The (0 1 0) surface plane of Zr3N [Pnma, orthorhombic] was studied in DFT (r2SCAN), where its E_surf equals 1.83 J/m^2.

The (10-10) surface plane of Nb2ZrN2 [P63/mmc, hexagonal] was studied in DFT (r2SCAN), where its E_surf equals 2.08 J/m^2.

Within DFT (r2SCAN), the (102) surface of La2AgO4 [I4/mmm] is found to have an E_surf of 0.98 J/m^2.

Within DFT (r2SCAN), the (1 1 1) surface plane of AlNiNb6 [Pm-3, cubic] is found to have an E_surf of 2.18 J/m^2.

The (0001) surface plane of AlCrV [P3m1, trigonal] was studied in DFT (r2SCAN), where its E_surf equals 2.11 J/m^2.

The (211) surface of A15 Nb3Si [Pm-3n] was studied in DFT (r2SCAN), where its E_surf equals 2.11 J/m^2.

The (2 0 -3) surface plane of In4Cd3Se9 [C2, monoclinic] was studied in r2SCAN+rVV10, where its E_surf equals 0.59 J/m^2.

Within r2SCAN+rVV10, the (2 1 1) surface plane of Sn4PoSe3 [Pm-3m, cubic] (remark: perhaps lowered by a distortion) is found to have an E_surf of 0.28 J/m^2.

The (10-14) surface of La2O3 [R-3c] was studied in DFT (r2SCAN), where its E_surf equals 0.95 J/m^2.

Within DFT (r2SCAN), the (2 1 0) surface plane of Ga3FeSc [Pm-3m, cubic] is found to have an E_surf of 1.43 J/m^2.

The (1 0 1) surface plane of Cs4CNCl3 [Aem2, orthorhombic] was studied in DFT (r2SCAN) (remark: perhaps lowered by a distortion), where its E_surf equals 0.17 J/m^2.

The (2 1 1) surface plane of GaCuCs2Cl6 [Fm-3m, cubic] was studied in DFT (r2SCAN) (remark: perhaps lowered by a distortion), where its E_surf equals 0.11 J/m^2.

The (3 3 2) surface plane of BeMn2 [I4/mcm, tetragonal] was studied in DFT (r2SCAN), where its E_surf equals 2.26 J/m^2.

Within r2SCAN+rVV10, the (1 1 0) surface plane of BiBa2 [I4/mmm, tetragonal] (remark: perhaps lowered by a distortion) is found to have an E_surf of 0.45 J/m^2.

Within DFT (r2SCAN), the (1 1 2) surface plane of AlCo2Mn5 [P4/mmm, tetragonal] is found to have an E_surf of 2.08 J/m^2.

Within r2SCAN+U, the (10-11) surface plane of GaCuLa2O6 [R32, rhombohedral] (remark: may be polar) is found to have an E_surf of 1.40 J/m^2.

Within DFT (r2SCAN), the (1 1 0) surface plane of InCo2Zr2 [P4/mbm, tetragonal] is found to have an E_surf of 1.87 J/m^2.

Within DFT (r2SCAN), the (0 0 1) surface plane of Ba2S2O8 [Pm, monoclinic] (remark: perhaps lowered by a distortion) is found to have an E_surf of 0.33 J/m^2.

Within r2SCAN+rVV10, the (10-12) surface plane of HgNaAs [P-62m, hexagonal] is found to have an E_surf of 0.50 J/m^2.

Within DFT (r2SCAN), the (0001) surface plane of Co4Nd2CaSr [P3m1, trigonal] is found to have an E_surf of 0.34 J/m^2.

The (1 0 -1) surface plane of Mn8Nb3Zr [Cm, monoclinic] was studied in DFT (r2SCAN), where its E_surf equals 2.30 J/m^2.

The (01-12) surface plane of MnCa2BaPHF4 [R-3m, rhombohedral] was studied in DFT (r2SCAN), where its E_surf equals 0.57 J/m^2.

The (0 0 1) surface plane of Cs8O5N9SeF [P1, triclinic] was studied in r2SCAN+rVV10 (remark: perhaps lowered by a distortion), where its E_surf equals 0.28 J/m^2.

The (100) surface of BaAg2Se2 [I41/amd] was studied in DFT (r2SCAN), where its E_surf equals 0.28 J/m^2.

The (321) surface of Fe7Al [Im-3m] was studied in DFT (r2SCAN), where its E_surf equals 2.57 J/m^2.

Within DFT (r2SCAN), the (0 1 0) surface plane of PdFe3Ba2As4 [Ibam, orthorhombic] is found to have an E_surf of 0.73 J/m^2.

Within DFT (r2SCAN), the (10-11) surface plane of C40 niobium digermanide is found to have an E_surf of 1.47 J/m^2.

Within r2SCAN+rVV10, the (1 1 2) surface plane of In4BeZn2Te9 [C2, monoclinic] (remark: may be polar) is found to have an E_surf of 0.54 J/m^2.

Within r2SCAN+rVV10, the (112) surface of MoCr2Mn2 [I4/mmm] is found to have an E_surf of 2.68 J/m^2.

Within DFT (r2SCAN), the (10-10) surface plane of Ga3Co2 [P-3m1, trigonal] is found to have an E_surf of 1.43 J/m^2.

Within r2SCAN+rVV10, the (10-11) surface of Ta2MnCo3 [P63/mmc] is found to have an E_surf of 3.15 J/m^2.

The (0 1 0) surface plane of Sn3Pb5TiRb2Cs10S4 [P21/m, monoclinic] was studied in r2SCAN+rVV10, where its E_surf equals 0.26 J/m^2.